First-principles data

crystal, symmetry, case, functional, remark, result
alpha-cristobalite SiO2 (101) surface carrying 4.9 × 10¹⁴ single silanols/cm², -, "band of the O-C stretch of CH2 bonded to C and O (mixed with the skeletal bend at CH2 bonded to C and O; rock of CH2 bonded to C and O; the lower in wavenumber of 2 such; one mode per cell) at the reacting site after the step O-HfCl3* + glycol → O-HfCl2(OCH2CH2OH)* + HCl (earlier: HfCl4 binds at O-H and loses Cl as HCl), simulation cell of 1.6 nm²", r2SCAN+rVV10, not checked against measurements; the product may have lower forms, per-cell infrared absorption intensity for light polarized normal to the surface 1.0 km/mol
monoclinic ZrO2, -, "carbon-on-oxygen substitution adjacent to a hafnium-on-zirconium substitution (CO–HfZr), charge +3, spin 1/2, on the O site with 3 Zr at a mean 2.09 Å, about C1 symmetry, nucleus: Hf with 6 O at 2.03 to 2.30 Å and 1 C at 2.46 Å, part of the defect, 2.46 Å from the atom with the most spin", r2SCAN on HSE06 geometries, the isotropic part lacks core polarization, A_iso(¹⁷⁷Hf) 57.2 MHz; dipolar ¹⁷⁷Hf hyperfine coupling constant T (A∥ = a_iso + 2T) 6.11 MHz
beta-Si3N4, -, "cadmium-on-silicon substitution (CdSi), charge -1, spin 1/2, about Cs symmetry, nucleus: N with 2 Si at 1.73 Å and 1 Cd at 2.14 Å, with the most spin", r2SCAN on HSE06 geometries, in a test radical the isotropic part was over 25% off the all-electron value, isotropic hyperfine parameter A_iso of ¹⁴N 46.1 MHz; dipolar hyperfine coupling T of ¹⁴N (A∥ = A_iso + 2T) 34.4 MHz
C, Fd-3m, "substitutional magnesium atom adjacent to a substitutional sulfur atom (MgC–SC), charge -1, spin 1/2, about Cs symmetry, nucleus: S with 3 C at 1.71 to 1.84 Å and 1 Mg at 2.12 Å, part of the defect and with the most spin", r2SCAN on HSE06 geometries, this charge is never the stable one; probably depends on the cell's size, N↑ − N↓ in the atom's Voronoi cell 0.214 electrons